DFT results

rev-vdW-DF2 run on MoCl5 adsorbed on the Si-terminated (112) surface of tetragonal MoSi2 precovered with Si at 16.9 nm⁻², 1.24 nm² cell (remark: the surface itself rearranges; the layer rearranges into a lower form than its reference; the layer has a lower arrangement that the search missed) finished: net Bader charge on the adsorbate = -1.71 e, work function change on adsorption = 0.76 eV, highest harmonic wavenumber of the adsorbate = 353 cm-1
rev-vdW-DF2 run on CHNH2 on Rh(111) finished: net Bader charge on the adsorbate = -0.08 e, work function change on adsorption (one adsorbate per 1.01 nm²) = -0.84 eV, highest harmonic wavenumber of the adsorbate = 3377 cm-1
rev-vdW-DF2 run on SiH3SiH2 adsorbate on NiSi2(111), Si-terminated finished: net Bader charge on the adsorbate = 0.08 e, work function change on adsorption (one adsorbate per 1.15 nm²) = -0.08 eV, highest harmonic wavenumber of the adsorbate = 2150 cm-1
rev-vdW-DF2 run on NH3* on Cl-precovered Mo(110), 5.3 Cl nm⁻², 1.12 nm² cell finished: net Bader charge on the adsorbate = 0.09 e, work function change on adsorption = -0.47 eV, highest harmonic wavenumber of the adsorbate = 3435 cm-1
r²SCAN+rVV10 run on WOF4 adsorbed on bare Cu(111), coverage 1.14 per nm², intact finished: net Bader charge on the adsorbate = -0.21 e, work function change on adsorption = 0.22 eV
r²SCAN+rVV10 run on SiMe3(OEt) adsorbed on Co(0001), with a full layer of H in fcc hollows, coverage 1.19 per nm², intact finished: net Bader charge on the adsorbate = -0.02 e, work function change on adsorption = -0.41 eV, magnitude of the adsorbate's Hirshfeld spin moment = 0.00 μB
rev-vdW-DF2 run on Ru(cymene)(chd) adsorbed on Ru(0001) precovered with 3.8 NH per nm², 1.59 nm² cell, chd: 1,3-cyclohexadiene, cymene: p-cymene finished: net Bader charge on the adsorbate = -0.03 e, work function change on adsorption = -0.33 eV, highest harmonic wavenumber of the adsorbate = 3075 cm-1
r²SCAN+rVV10 run on CoCp(CO)2 adsorbed on β-Si3N4(0001) with 6.0 NH2 and 6.0 NH per nm², coverage 0.67 per nm², intact finished: net Bader charge on the adsorbate = -0.01 e, vacuum level shift on adsorption = -0.11 eV
r²SCAN+rVV10 run on NH3 adsorbed on dehydrated a-SiO2 with strained, exposed Si sites and a free OH density of 1.4 nm⁻², coverage 0.69 per nm², intact (remark: one small patch, and a learned potential made the glass; the surface is metastable, as it has a lower form) finished: net Bader charge on the adsorbate = 0.07 e, vacuum level shift on adsorption = -1.07 eV
r²SCAN+rVV10 run on HexSH adsorbed on amorphous HfO2 with 6.7 OH per nm², coverage 0.84 per nm², intact (remark: one small patch, and a learned potential made the glass) finished: net Bader charge on the adsorbate = 0.02 e, vacuum level shift on adsorption = -0.09 eV
rev-vdW-DF2 run on adsorbed ScHBr2 on Al/Sc-terminated Al3Sc(111) finished: net Bader charge on the adsorbate = -0.74 e, work function change on adsorption (one adsorbate per 1.16 nm²) = 0.06 eV, highest harmonic wavenumber of the adsorbate = 1078 cm-1
r²SCAN+rVV10 run on Ti(NMe2)4 adsorbed on Si(100)-(2×1), with one OH and one H on each dimer, and every OH on the same side of the row, coverage 0.85 per nm², intact finished: net Bader charge on the adsorbate = 0.11 e, vacuum level shift on adsorption = -0.77 eV
r²SCAN+rVV10 run on EtNH2 adsorbed on hydroxylated α-Al2O3(0001), with 15.3 bridging OH per nm², coverage 0.73 per nm², intact finished: net Bader charge on the adsorbate = 0.01 e, vacuum level shift on adsorption = -0.14 eV
rev-vdW-DF2 run on BN(C(CH3)(NCH3))(CH3) adsorbed on Ni(111) finished: net Bader charge on the adsorbate = 0.10 e, work function change on adsorption (one adsorbate per 0.85 nm²) = -1.91 eV, highest harmonic wavenumber of the adsorbate = 3080 cm-1
r²SCAN+rVV10 run on aniline adsorbed on bare TiN(100), coverage 0.86 per nm², intact finished: net Bader charge on the adsorbate = -0.05 e, work function change on adsorption = -0.45 eV
rev-vdW-DF2 run on Co(acac) adsorbed on Co/Si-terminated CoSi(100), acac: acetylacetonate finished: net Bader charge on the adsorbate = -1.15 e, work function change on adsorption (one adsorbate per 1.17 nm²) = -0.43 eV, highest harmonic wavenumber of the adsorbate = 3065 cm-1
rev-vdW-DF2 run on SiF3 adsorbate on NbSi2(10-12), Si-terminated finished: net Bader charge on the adsorbate = -0.40 e, work function change on adsorption (one adsorbate per 1.53 nm²) = 0.58 eV, highest harmonic wavenumber of the adsorbate = 839 cm-1
r²SCAN+rVV10 run on SiMe4 adsorbed on fluorinated monoclinic ZrO2(-111), with 18.0 F per nm², coverage 0.75 per nm², intact (remark: the surface is metastable, as it has a lower form) finished: net Bader charge on the adsorbate = 0.05 e, vacuum level shift on adsorption = -0.25 eV
r²SCAN+rVV10 run on EtOH adsorbed on bare Ge(100), with buckled dimers (p(2×2)), coverage 0.78 per nm², intact finished: net Bader charge on the adsorbate = 0.05 e, vacuum level shift on adsorption = -0.61 eV
rev-vdW-DF2 run on Al(C2H5)3(ads) on (Al,Ni)-terminated NiAl(110) with C2H5(ads) already present at 3.2 nm⁻², 0.94 nm² cell finished: net Bader charge on the adsorbate = -0.18 e, work function change on adsorption = -0.27 eV, highest harmonic wavenumber of the adsorbate = 3019 cm-1
rev-vdW-DF2 run on Ta(cyclo[CCHCHCHCH])(CO)4 adsorbed on Al-terminated Al3Ta(110) finished: net Bader charge on the adsorbate = -3.73 e, work function change on adsorption (one adsorbate per 1.86 nm²) = 0.57 eV, highest harmonic wavenumber of the adsorbate = 3121 cm-1
r²SCAN+rVV10 run on adsorbed CHF3 on an isolated S-deficient MoS2 monolayer, one out of every 16 upper-face S atoms being absent, coverage 0.72 per nm², intact finished: net Bader charge on the adsorbate = -0.03 e, vacuum level shift on adsorption = 0.09 eV
rev-vdW-DF2 run on Ir(CO) on Ir(211) finished: net Bader charge on the adsorbate = -0.03 e, work function change on adsorption (one adsorbate per 1.09 nm²) = 0.23 eV, highest harmonic wavenumber of the adsorbate = 1973 cm-1
rev-vdW-DF2 run on MoCp2 adsorbed on Mo/N-terminated β-Mo2N(001) finished: net Bader charge on the adsorbate = -0.61 e, work function change on adsorption (one adsorbate per 1.62 nm²) = -0.53 eV, highest harmonic wavenumber of the adsorbate = 3156 cm-1
rev-vdW-DF2 run on CH3O adsorbed on Si-terminated TaSi2(10-12) finished: net Bader charge on the adsorbate = -0.80 e, work function change on adsorption (one adsorbate per 1.53 nm²) = -0.45 eV, highest harmonic wavenumber of the adsorbate = 3039 cm-1
r²SCAN+rVV10 run on adsorbed C2H2 on bare W(110), coverage 0.88 per nm², intact (remark: some Bader basins are ill defined) finished: net Bader charge on the adsorbate = -1.33 e
r²SCAN+rVV10 run on trifluoroacetylacetone (enol) adsorbed on bare CoSi2(111), ending in a Si-Co-Si trilayer, coverage 0.91 per nm², intact (remark: distant slab atoms move, so it may depend on the cell's size) finished: net Bader charge on the adsorbate = -1.42 e, work function change on adsorption = -0.73 eV
r²SCAN+rVV10 run on Ta(NMe2)5 adsorbed on chlorinated rutile TiO2(110), with 2.6 terminal Cl and 2.6 bridging Cl per nm², coverage 0.87 per nm², intact (remark: the gap nearly closes, so it's sensitive to the cell and method) finished: net Bader charge on the adsorbate = 0.65 e, vacuum level shift on adsorption = -2.05 eV, magnitude of the adsorbate's Hirshfeld spin moment = 0.65 μB
r²SCAN+rVV10 run on AlMe3 adsorbed on AlN(0001), with NH2 on three in four of the top Al atoms and NH3 on the rest, coverage 1.00 per nm², intact (remark: the slab has an unscreened polarization field) finished: net Bader charge on the adsorbate = 0.00 e, vacuum level shift on adsorption = 1.14 eV